DFT results

Calculations on magnesite (magnesium carbonate) (No. 167) with HSE06 yield a calculated band-gap energy of 7.2 eV.